First-principles data

crystal & space group & method & theoretical Eg [eV] \\
\hline
SnCu₂S₃ & Cc, #9 & hybrid DFT (HSE06) & 0.57 \\
elpasolite YbNaRb₂F₆ & - & hybrid DFT (HSE06) & 6.75 \\
Ag₇Br₉ & Imm2, #44 & HSEsol & 0.00 \\
Th₆Cs₇Cl₃₁ & R3̄, #148 & hybrid DFT (HSE06) & 4.83 \\